DFT results

indium gallium zinc oxide (InGaZnO₄) (space group P2/m), N-vacancy pair (NO–VO), ordered cation distribution, stable (not metastable) configuration for each charge state / DFT-HSE06 (remark: the pair may not be bound; the supercell may bias an open shell's anisotropy; its two charges lie on unlike sites or axes; not checked against measurements) / ε(+2/+1) − E_VBM at ΔV/V = +1.5% (hydrostatic): 1.214 eV / (+2/+1) charge transition level above the VBM at -2% biaxial strain in the (001) plane: 1.457 eV / (+2/+1) charge transition level above the VBM at +2% biaxial strain in the (001) plane: 0.821 eV / thermodynamic transition level ε(+2/+1) relative to the valence band maximum, uniaxial stress along [100] giving -1% strain: 1.172 eV / thermodynamic transition level ε(+2/+1) relative to the valence band maximum, uniaxial stress along [100] giving +1% strain: 1.011 eV